Task: estimate the revPBE result for Mg3Zn3TeSe5 (P31m) (remark: doubtful: it includes the strain energy of another functional's geometry).
Answer: energy of mixing ΔE_mix (reference states: MgZnTe2 and MgZnSe2, both in space group P3m1) -9.494 meV per atom